First-principles data

[B(OH)3]⁰(aq), trigonal planar, singlet / ωB97M-V/SMD//B3LYP-D4 with no outer waters / B–OH Wiberg bond index 0.99